Calculated properties

r2SCAN gives Ir2RhFe2Y2B4 (space group Fmmm, #69) an Im ε_inter at ħω = 3 eV of 13 and an Im ε_inter at ħω = 5 eV of 8.9.